Simulation summary

Crystal	Symmetry	System	Theory	Remark	Result
hexagonal PdAuO2	P63/mmc	neutral palladium-site vacancy (VPd), 32-atom cell	r²SCAN	-	electronic DOS in a window of about ±0.4 eV centered on the Fermi energy 0.441 states/eV per atom
tetragonal ordered La4As2.5P0.5	I-4	-	LAK	-	electronic DOS in a window of about ±0.4 eV centered on the Fermi energy 0.832 states/eV per atom
hexagonal LaNiBi	P63/mmc	indium incorporated on the bismuth sublattice (InBi), 1 in 12	r2SCAN+SOC	-	electronic DOS in a window of about ±0.4 eV centered on the Fermi energy 0.565 states/eV per atom
TiTa4Mo	P-1	-	DFT-LDA	-	electronic DOS in a window of about ±0.4 eV centered on the Fermi energy 1.181 states/eV per atom
hexagonal LaIr3Pt2	P6/mmm	neutral lanthanum-site vacancy (VLa), 36-atom cell	r2SCAN+SOC	-	electronic DOS in a window of about ±0.4 eV centered on the Fermi energy 0.906 states/eV per atom
tetragonal BaAuIn2Ge	I4mm	cadmium incorporated on the indium sublattice (CdIn), 1 in 10	r²SCAN	-	electronic DOS in a window of about ±0.4 eV centered on the Fermi energy 0.334 states/eV per atom
monoclinic AuInBi	C2/m	arsenic incorporated on the bismuth sublattice (AsBi), 1 in 8	GGA-PBEsol	-	electronic DOS in a window of about ±0.4 eV centered on the Fermi energy 0.379 states/eV per atom
monoclinic LaPd6Te2	Cm	neutral palladium antisite on the tellurium site (PdTe) (5-fold site), 36-atom cell	r²SCAN	-	electronic DOS in a window of about ±0.4 eV centered on the Fermi energy 0.502 states/eV per atom
hexagonal Hf3C2Sb	P63/mmc	neutral hafnium self-interstitial (Hf_i), 36-atom cell	HSEsol	-	electronic DOS in a window of about ±0.4 eV centered on the Fermi energy 0.284 states/eV per atom
TiV2Ir	F-43m	-	vdW-DF2	-	electronic DOS in a window of about ±0.4 eV centered on the Fermi energy 0.842 states/eV per atom
tetragonal Sr2Pt4Ga3Sn	P-4m2	neutral platinum-site vacancy (VPt) (site 1 of 3), 30-atom cell	GGA-PBEsol	-	electronic DOS in a window of about ±0.4 eV centered on the Fermi energy 0.451 states/eV per atom
hexagonal Sc5Ir3	P63/mcm	neutral scandium-site vacancy (VSc) (3-fold site), 32-atom cell	GGA-PBEsol	-	electronic DOS in a window of about ±0.4 eV centered on the Fermi energy 0.753 states/eV per atom
tetragonal CuAuSn	I4/mmm	lithium incorporated on the copper sublattice (LiCu), 1 in 10	r2SCAN+SOC	-	electronic DOS in a window of about ±0.4 eV centered on the Fermi energy 0.290 states/eV per atom
orthorhombic Hf6TiMoC6N2	Imm2	-	MS-PBEl	-	electronic DOS in a window of about ±0.4 eV centered on the Fermi energy 0.289 states/eV per atom; mixing enthalpy with respect to Amm2 Hf3MoC3N and Amm2 Hf3TiC3N 1.466 meV/atom
rhombohedral Nb3MoS7Se	R3m	-	r2SCAN+SOC	-	electronic DOS in a window of about ±0.4 eV centered on the Fermi energy 0.541 states/eV per atom
cubic Hf3Ag	Pm-3n	-	r2SCAN+SOC	-	electronic DOS in a window of about ±0.4 eV centered on the Fermi energy 1.006 states/eV per atom
YAsTe	P4/nmm	neutral Te vacancy, 48-atom cell	DFT-LDA	-	electronic DOS in a window of about ±0.4 eV centered on the Fermi energy 0.247 states/eV per atom
tetragonal V4Fe4Ir5	I4/m	-	GGA-PBEsol	-	electronic DOS in a window of about ±0.4 eV centered on the Fermi energy 0.999 states/eV per atom; G_Hill 150.1 GPa; VRH-averaged elastic modulus E 385.4 GPa; C11 475.9 GPa; C12 205.9 GPa; C13 225.4 GPa
tetragonal Ba2Ag4BiAs3	P-4m2	neutral silver-site vacancy (VAg) (site 1 of 3), 30-atom cell	HSE	-	electronic DOS in a window of about ±0.4 eV centered on the Fermi energy 0.292 states/eV per atom
trigonal Pd25Ge9	P-3	platinum incorporated on the palladium sublattice (PtPd) (next to 3 Ge and 9 Pd), 1 in 25	r2SCAN+D3(BJ)	-	electronic DOS in a window of about ±0.4 eV centered on the Fermi energy 0.409 states/eV per atom
Sc4Mn4SiGe3	Pm	-	HSE	not the ground state	electronic DOS in a window of about ±0.4 eV centered on the Fermi energy 0.362 states/eV per atom; electron spin polarization in an energy window around EF -63.35 %; maximum local spin moment 4.195 μ_B; mixing enthalpy with respect to Pnma ScMnSi and Pnma ScMnGe -0.945 meV/atom
L12 PuAl3	-	neutral plutonium antisite on the aluminum site (PuAl), 32-atom cell	GGA-PBEsol	not the ground state	electronic DOS in a window of about ±0.4 eV centered on the Fermi energy 1.629 states/eV per atom; electron spin polarization in an energy window around EF 67.82 %; net magnetic moment of the simulation cell (spin only) 48.46 μ_B; maximum local spin moment 4.750 μ_B
La2Y6Ge3Se5	R-3m	-	GGA-PBEsol	-	electronic DOS in a window of about ±0.4 eV centered on the Fermi energy 0.306 states/eV per atom; mixing enthalpy with respect to R-3m La8Ge3Se5 and R-3m Y8Ge3Se5 41.67 meV/atom
hexagonal Mg2PdGa3	P63/mmc	cadmium incorporated on the gallium sublattice (CdGa), 1 in 18	GGA-PBEsol	-	electronic DOS in a window of about ±0.4 eV centered on the Fermi energy 0.282 states/eV per atom
orthorhombic UTcC2	Pnma	-	GGA-PBEsol	-	electronic DOS in a window of about ±0.4 eV centered on the Fermi energy 1.160 states/eV per atom
hexagonal Pt3In2	P63/mmc	cadmium incorporated on the indium sublattice (CdIn) (site 2 of 3), 1 in 16	r2SCAN+SOC	-	electronic DOS in a window of about ±0.4 eV centered on the Fermi energy 0.304 states/eV per atom
Sr2AuIn6	P-3	neutral Sr vacancy, 27-atom cell	r²SCAN	-	electronic DOS in a window of about ±0.4 eV centered on the Fermi energy 0.460 states/eV per atom
orthorhombic Sr5Ag2Zn	Fmmm	-	GGA-PBEsol	-	electronic DOS in a window of about ±0.4 eV centered on the Fermi energy 0.798 states/eV per atom
InB4Sb5	Cm	-	HSE	-	electronic DOS in a window of about ±0.4 eV centered on the Fermi energy 0.051 states/eV per atom
orthorhombic Mg4CoRh3Si2	Amm2	-	OFR2	-	electronic DOS in a window of about ±0.4 eV centered on the Fermi energy 0.456 states/eV per atom
ScTe	P63/mmc	(11-20) surface, 6.1 Å film	GGA-PBEsol	-	electronic DOS in a window of about ±0.4 eV centered on the Fermi energy 0.813 states/eV per atom
hexagonal V4InAlC2	P-6m2	-	GGA-PBEsol	-	electronic DOS in a window of about ±0.4 eV centered on the Fermi energy 0.601 states/eV per atom